Calculated properties

According to r2SCAN, VCo<sub>5</sub>Pt<sub>6</sub> (Immm, #71) has a ΔE<sub>f</sub> of -0.3 eV/atom.
At the r2SCAN level, La<sub>3</sub>Pd<sub>3</sub>Ga (C2/m, #12) shows a volume of 24 Å³/atom.
According to r2SCAN, Mg<sub>2</sub>Co<sub>6</sub>C (Fm-3m, #225) has a 3d orbital population per Co atom (occupied states) of 7.9, an occupied Co 3d band center relative to the Fermi level of -2.27 eV, a 2p orbital population per C atom (occupied states) of 3.6 and an occupied C 2p band center relative to the Fermi level of -5.72 eV.
According to r²SCAN+rVV10, Cs<sub>2</sub>HgI (Cmcm, #63) has a volume of 53 Å³/atom.
At the r2SCAN level, ZrGe3 (Cmcm) shows a shear modulus G of 71.8 GPa, an elastic modulus of 176 GPa, a Poisson's ratio (μ) of 0.23, a mass per unit volume of 6.99 g/cm³, a bulk modulus −V(∂P/∂V) of 108 GPa and an A^U of 0.15.
According to r2SCAN, Ag<sub>2</sub>Au<sub>9</sub>Sn (P4/mmm, #123) has a shear modulus G of 10.3 GPa, an elastic modulus of 30.1 GPa, a Poisson's ratio (μ) of 0.46, a mass per unit volume of 16.2 g/cm³, a bulk modulus −V(∂P/∂V) of 129 GPa and an A^U of 0.18.
At the r²SCAN+rVV10 level, Li2TlGaSe4 (I-4) shows a K/μ of 2.37, a longitudinal speed of sound of 3.37 km/s, a transverse sound velocity of 1.75 km/s, a mean sound velocity v<sub>m</sub> of 1.96 km/s, a Debye temperature (Θ<sub>D</sub>) of 200 K and a minimum phonon thermal conductivity of 0.45 W m⁻¹ K⁻¹.
According to r2SCAN, CeRhAsN (P4/nmm, #129) has a real part of the relative permittivity at 633 nm of 8.1 and a dielectric loss factor ε″ at 633 nm wavelength of 18.
At the r2SCAN level, Ba3Sr3NbO8 (R-3m) shows a NN Nb–O separation of 2.02 Å, a NN Sr–O separation of 2.54 Å and a NN Ba–O separation of 2.70 Å.
According to r2SCAN, MgInGa<sub>6</sub> (Pmm2, #25) has a d<sub>NN</sub>(Ga–Ga) of 2.61 Å, a NN Mg–Ga separation of 2.89 Å and a NN In–Ga separation of 2.92 Å.
At the r²SCAN+rVV10 level, Ba<sub>4</sub>Sb<sub>2</sub>SiS<sub>11</sub> (Cmc2<sub>1</sub>, #36) shows a ΔE<sub>f</sub> of -1.4 eV/atom.
At the r2SCAN level, NaCaVO<sub>4</sub> (Cmcm, #63) shows an energy above the convex hull of 92 meV per atom, an energy of cohesion of 5.51 eV/atom and a mass per unit volume of 3.05 g/cm³.
At the r2SCAN level, L10 PdPt (P4/mmm, #123) shows a volume scaling exponent of the magnetic moment of 14.6 and a bulk modulus −V(∂P/∂V) of 218 GPa.
At the r2SCAN level, Mg<sub>4</sub>IrGe (C2/c, #15) shows a spectral reflectance R(λ) at 450 nm of 51 %, a spectral reflectance R(λ) at 550 nm of 56 %, a spectral reflectance R(λ) at 633 nm of 55 % and a spectral reflectance R(λ) at 650 nm of 55 %.
According to r2SCAN, Ti<sub>3</sub>CuAl<sub>2</sub>N (Fd-3m, #227) (remark: metallic, and in good metals electrons carry most of the heat) has a K/μ of 1.30, a longitudinal speed of sound of 8.19 km/s, a transverse sound velocity of 5.05 km/s, a mean sound velocity v<sub>m</sub> of 5.57 km/s, a Debye temperature (Θ<sub>D</sub>) of 701 K and a minimum phonon thermal conductivity of 1.8 W m⁻¹ K⁻¹.
At the HSE06 level, NaYbNiWO<sub>6</sub> (P2<sub>1</sub>, #4) shows a computed smallest direct gap of 4.23 eV.